DFT results

Compound & Symmetry & Case & Functional & Remark & Result \\
\hline
trigonal strontium yttrium sulfide SrY$_{2}$S$_{3}$ & P$\bar{3}$m1, #164 & P3m1-type order, 33% pairs of dissimilar atoms & PBEsol & - & formation energy per atom -2.2 eV atom⁻¹ \\
Cd2Ge2Sb3P & C2 & on the lattice of Zn2Ge2Sb3P & HSE06 & - & calculated minimum direct band gap 0.918 eV \\
cubic PtCu intermetallic & Pm$\bar{3}$m, #221 & - & vdW-DF3-opt1 & doubtful: it includes the strain energy of another functional's geometry & formation energy per atom -0.1 eV atom⁻¹ \\
monoclinic barium gallium germanide Ba$_{3}$Ga$_{4}$Ge$_{2}$ & C2/m, #12 & - & r2SCAN & - & density ρ 5.488 g/cc; average nearest-neighbor distance ⟨d$_{NN}$⟩ 2.845 angstrom; unit cell dimension a 12.72 angstrom; b-axis length 4.372 angstrom; cell parameter along the c axis 9.107 angstrom; conventional unit-cell parameter β 92.12 degrees \\
trigonal ZnCd$_{3}$S$_{3}$Te & P3m1, #156 & under 2 GPa pressure & r²SCAN0 & - & calculated minimum direct band gap 1.592 eV \\
orthorhombic AlGa$_{4}$P$_{2}$As$_{3}$ & Imm2, #44 & (010)-plane biaxial strain: +2.4% & PBEsol & - & strong optical absorption onset E$_{onset}$ at 10 μm⁻¹ 1.952 eV; R at 589 nm 39.16 %; index of refraction at 589 nm 4.246; optical constant k at λ = 589 nm 0.628; index of refraction at 193 nm 1.086; optical constant k at λ = 193 nm 2.582 \\
trigonal RhAgNiAl$_{5}$ intermetallic & P3m1, #156 & under 2 GPa pressure & HSE06 & - & mean density of states in a window of roughly ±0.2 eV centred on E$_{F}$ 0.174 states/eV per atom \\
monoclinic aluminum gallium oxide Al$_{3}$GaO$_{4}$ & C2, #5 & - & r2SCAN & - & volume 13 Å^3/atom \\